ordered NbAs1.5P0.5 [C2/m, monoclinic] by DFT-PBE → minimum distance between any two atoms 2.452 angstrom
PbAl [C2/m, monoclinic] by DFT-PBEsol → minimum distance between any two atoms 2.798 angstrom
Sn2Sb2SeTe4 [Cm, monoclinic] by DFT-PBEsol → minimum distance between any two atoms 2.739 angstrom
ordered W0.6Mo0.4 [C2/m, monoclinic] by DFT-PBEsol → minimum distance between any two atoms 2.720 angstrom
ferroelectric orthorhombic hafnium(IV) oxide, (100) surface, 5.2 Å film by DFT-PBEsol (remark: doubtful) → minimum distance between any two atoms 1.996 angstrom
TiO2(B) [C2/m] by DFT-PBE → minimum distance between any two atoms 1.773 angstrom
NaBiO2 [C2/c] by DFT-PBE → minimum distance between any two atoms 2.137 angstrom
AlPO4 [P21] by DFT-PBE → minimum distance between any two atoms 1.540 angstrom